{"formula": "AlB2-type tantalum diboride", "case": "-2% (11-20) biaxial strain", "experiment": "unstrained TaB2 (P6/mmm): resistivity 14 μΩ cm (298 K, probably sintered sample)", "xc": "r²SCAN", "ρ(300 K) [μΩ-cm]": 9.9}